amorphous indium-zinc oxide (2:1 In:Zn), In atom (bonded to 6 O; to 5 O without the defect; 2.54 Å from the defect) at two interstitial H from a split H2 (charge 0; as one H on metal and a hydroxyl; the metals nearest to either H are Zn at 1.6 Å, Zn at 2.4 Å, In at 2.5 Å, Zn at 2.6 Å and In at 2.7 Å) / r²SCAN (remark: such values missed their lab check, which had only other elements; a learned potential made the glass; the sign means little, as η is near 1) / ¹¹⁵In quadrupolar coupling constant C_Q: 112 MHz / quadrupole asymmetry parameter η: 0.90
amorphous indium-gallium oxide (2:1 In:Ga), In atom (bonded to 6 O; 3.97 Å from the defect) at an O vacancy (charge +2; the missing O was bonded to 2 In and 2 Ga; nearest metals In at 2.1 Å, Ga at 2.2 Å, In at 2.2 Å, Ga at 2.5 Å and Ga at 3.7 Å) / r²SCAN (remark: such values missed their lab check, which had only other elements; a learned potential made the glass) / ¹¹⁵In quadrupolar coupling constant C_Q: -153 MHz / quadrupole asymmetry parameter η: 0.83
amorphous 3:1:1 indium-gallium-zinc oxide, In atom (bonded to 6 O; 3.48 Å from the defect) at an O vacancy holding one H (charge +1; as H on metal; the missing O was bonded to 2 In, 1 Ga and 1 Zn; nearest metals Ga at 1.8 Å, Zn at 2.3 Å, In at 2.6 Å, In at 2.9 Å and In at 3.1 Å) / HSE06 on r2SCAN geometries (remark: such values missed their lab check, which had only other elements; a learned potential made the glass) / ¹¹⁵In quadrupolar coupling constant C_Q: 312 MHz
amorphous indium-zinc oxide (5:1 In:Zn), In atom (bonded to 6 O; to 5 O without the defect; 2.74 Å from the defect) at interstitial H (charge -1; as a hydroxyl; nearest metals In at 2.7 Å, In at 2.7 Å, In at 2.9 Å, In at 3.3 Å and In at 3.3 Å) / r²SCAN (remark: such values missed their lab check, which had only other elements; a learned potential made the glass; metals trap two of the electrons, and in HSE06 such forms are almost never as stable as charge +1; includes a lasting rearrangement of the glass) / ¹¹⁵In quadrupolar coupling constant C_Q: -271 MHz / quadrupole asymmetry parameter η: 0.38